DFT results

1. Cd1 Pb3 Te4 in R3̄m: r2SCAN electron effective mass 0.14 m_0
2. Ag8 O3 S1 in F4̄3m: PBE direction-averaged hole mass m_h (harmonic mean) 0.574 m_0, frequency of the highest optical mode at Γ in the computed cell 534.4 1/cm